Q: What does PBEsol, for the best-conducting or the mean polarisation give for tetragonal Ba2Ge3AsF2 (P4mm) (wavelength: 633, thickness: 10)?
A: The first plasmon energy Ep (best-conducting or mean polarisation) is 8.91 eV.

Q: What does r²SCAN+rVV10 give for YCuOS (P4/nmm)?
A: The enthalpy of formation is -2.28 eV per atom.

Q: What does HSE06 give for Cs2VOF5 (Imm2)?
A: The calculated minimum vertical gap between the valence and conduction bands is 4.96 eV.

Task: estimate the r²SCAN+rVV10 result for Cs2CdBr4 (P21/m).
Answer: calculated Eg 3.74 eV

Q: What does r2SCAN give for tetragonal LaBe2Si2 (I4/mmm)?
A: The magnetic moment is 0.00 μB per atom.

Task: estimate the r²SCAN with independent particles and HSE06's gap, at long wavelengths result for trigonal HgSbO3 (P-31m).
Answer: static birefringence Δn (IPA) 0.277 and long-wavelength refractive index (IPA) 2.01

Q: What does HSE06 give for BaNbO2N (Pmc21)?
A: The calculated minimum vertical gap between the valence and conduction bands is 2.59 eV.

Q: What does r²SCAN+rVV10 give for monoclinic PtBrCl2 (C2/m)?
A: The magnetic moment is 0.00 μB per atom.

Task: estimate the r²SCAN+rVV10 result for hexagonal BaCu2Ga (P63/mmc).
Answer: mass per unit volume 6.28 g/cm^3, formation energy with respect to competing phases 12 meV per atom, E_coh 3.62 eV per atom and total DOS at the Fermi energy 0.47 per eV per atom

Q: What does r²SCAN+rVV10 give for orthorhombic BaSi (Cmcm)?
A: The max. plasma freq. is 2.53 eV and the ratio of the largest to the intermediate principal plasma frequency is 1.9.

Q: What does HSE06 give for rhombohedral YbMgS2 (R-3m)?
A: The calculated minimum vertical gap between the valence and conduction bands is 1.87 eV.

Task: estimate the r2SCAN result for tetragonal MnIrAl2 (P4/mmm).
Answer: enthalpy of formation -0.65 eV per atom

Task: estimate the PBEsol result for rhombohedral Lu2Rh3Pt (R-3m).
Answer: magnetic moment 0.00 μB per atom

Q: What does r²SCANh give for orthorhombic K2NiS2 (Immm)?
A: The enthalpy of formation is -1.09 eV per atom.

Task: estimate the PBEsol result for L10 PtZn.
Answer: 300 K resistivity of 8-nm-wide square nanowires calculated with spin-orbit interaction 13.3 μΩ cm

Q: What does r2SCAN give for LiSrAlH6 (F-43m)?
A: The enthalpy of formation is -0.40 eV per atom.

Q: What does r²SCAN+rVV10 give for orthorhombic Pt2Al (Pnma)?
A: The magnetic moment is 0.00 μB per atom.

Task: estimate the r²SCAN+rVV10 with independent particles and HSE06's gap, where absorption reaches 1 per μm result for CsBrF (I4/mmm) (remark: by direct transitions alone, 0.36 eV above the indirect gap).
Answer: E(α = 1 μm⁻¹) 4.21 eV

Task: estimate the HSE06 result for orthorhombic KSnF3 (Pnma).
Answer: calculated Eg 4.36 eV

Task: estimate the r2SCAN result for orthorhombic In3AsSe3 (Pmm2).
Answer: magnetic moment 0.00 μB per atom

Q: What does PBEsol give for cubic Ge3N4 (I-43d)?
A: The magnetic moment is 0.00 μB per atom.

Q: What does r²SCAN+rVV10 give for tetragonal Cs2SnBr2Cl2 (I4/mmm)?
A: The magnetic moment is 0.00 μB per atom.

Q: What does r2SCAN give for tetragonal SrSbSeF (P4/nmm)?
A: The width of the transparency window above the lowest plasmon is 0.00 eV, the photon-energy span of the hyperbolic band is 1.80 eV, the chroma C* is 21, the L* value is 64, the color coordinate a* is 21 and the CIELAB b* is 5.

Task: estimate the r2SCAN result for anti-K2NiF4-type Sr4P2O.
Answer: εs 35.9